Calculated properties

| crystal | symmetry | system | functional | remark | result |
|---|---|---|---|---|---|
| Zr2S | P63/mmc | +1.5% uniaxial strain along [0001], other dimensions held | GFN1-xTB (tight binding) | without LO-TO splitting | highest optical phonon frequency at Γ 145 cm^-1 |
| Sb4Ta | C2/c | same cell size and shape as VSb4 | hybrid DFT (HSE06) | doubtful: it relaxed to a cell whose proportions differ from the given one's by over 8% | calculated band gap 0.00 eV |
| NaSbTe2 | R3m | - | hybrid DFT (HSE06) | - | atomic volume 32.0 Å³/atom |
| BiLiS2 | R-3m | (0001) biaxial strain, ε = -0.75% | DFT (PBEsol) | - | atomic volume 20.6 Å³/atom |
| Co3Ni2 | I4/mmm | - | EAM (force field) | - | atomic volume 11.1 Å³/atom |
| orthorhombic iron diselenide | - | - | DFT (r2SCAN) | - | calculated E_g^dir 1.337 eV |
| GeNb2SiTa2 | P4mm | - | PET-OMat-S (machine-learned potential) | - | elastic stiffness constant C44 63.04 GPa; VRH Poisson's ratio 0.387 |
| FeMn2Ti3 | P4/mmm | - | DFT (r2SCAN) | doubtful | lowest ω_opt(Γ) (< 0 if imaginary) -61.98 cm^-1 |